DFT results

We ran r2SCANh on Ba35GdGe16O4 (Pm) and found that its volume is 35.9 Å³ per atom.
When VIr4Zn3 (Pmmn) is calculated with r2SCAN, the volume is 13.6 Å³ per atom.
When CeHf2O6 (Pbcn) is calculated with PBE0, the volume is 12.7 Å³ per atom.
When GeHfIr (Pnma) is calculated with r2SCAN, the volume is 16.4 Å³ per atom.
We ran r2SCAN on Ir4Mn5PdRh (I4mm) and found that its volume is 13.7 Å³ per atom.
When In2O2Y (P-3m1) is calculated with r2SCAN, the volume is 20.1 Å³ per atom.
We ran HSE06 on Pb4Zr3TiO12 (I4mm) and found that its volume is 14.2 Å³ per atom.
When Cs2Mg2O12PtSb2Ti (P-1) is calculated with r2SCAN, the volume is 15.7 Å³ per atom.
When double perovskite Eu2HoO6Ta is calculated with r2SCAN, the volume is 13.8 Å³ per atom.
When Ti4InC3 (P63/mmc) is calculated with r2SCAN, the volume is 12.6 Å³ per atom.
When CsCu5AuP2 (P4/nmm) is calculated with r2SCAN, the volume is 18.8 Å³ per atom.
We ran r2SCAN on Hf3P6Sc2 (C2/m) and found that its volume is 19.8 Å³ per atom.